According to MACE-MPA-0 (machine-learned potential), SnZrO4 (space group P212121) has a formation energy of -2.57 eV/atom. At the r²SCAN-L level, TiSiC2 (space group Cm) (remark: doubtful: it includes the strain energy of another functional's geometry) shows a formation energy of -0.20 eV/atom. At the r²SCAN+rVV10 level, La2RhNi2 (space group Immm) shows a formation energy of -0.44 eV/atom. According to SOGGA, AlInSc2N4 (space group Pm) has a formation energy of -1.19 eV/atom. According to SCAN+rVV10, InLa (space group Imma) (remark: doubtful: it includes the strain energy of another functional's geometry) has a formation energy of -0.71 eV/atom. At the DFT-PBEsol level, In5CoLu (space group P4/mmm) shows a formation energy of -0.24 eV/atom. At the BEEF-vdW level, Sn4SiGe3 (space group Cm) (remark: doubtful: it includes the strain energy of another functional's geometry) shows a formation energy of 0.09 eV/atom. At the MACE-MPA-0 (machine-learned potential) level, AgY2P2O (space group C2/m) shows a formation energy of -1.69 eV/atom. At the DFT-PBEsol level, In2LaBa (space group P4/mmm) shows a formation energy of -0.47 eV/atom. According to DFT (LDA), KLiO (space group I4/mmm) (remark: doubtful: it includes the strain energy of another functional's geometry) has a formation energy of -1.59 eV/atom. At the DFT-PBEsol level, HfW2ZrSi4 (space group Pm) shows a formation energy of -0.51 eV/atom. At the DFT-HSE06 level, Ti7Ge (space group Pm-3) shows a formation energy of -0.12 eV/atom.